Simulation summary

The (110) surface of C54 TiSi2 (Fddd) (8.2 Å film) was studied in DFT-PBEsol, where its E<sub>surf</sub> equals 2.47 J m⁻².